First-principles data

1. SC16 gallium arsenide, Ga-site Pb (PbGa), 1/16 substitution: HSE06 (remark: doubtful: it includes the strain energy of another functional's geometry) substitutional energy 1.41 eV
2. Zr₃Ti₃Sn₂Si in P6̄2m, Zr-site Hf (HfZr), 1/9 substitution: GAM (remark: doubtful: it includes the strain energy of another functional's geometry) substitutional energy 0.21 eV
3. InAl₃AsSb₃ in P1, As-site P (PAs), 1/4 substitution: MS-PBEl substitutional energy -0.04 eV
4. La4IrO7 in C2/m, Ba substituting for La (8-fold site), 1 in 12: GAM (remark: doubtful: it includes the strain energy of another functional's geometry) substitutional energy 2.44 eV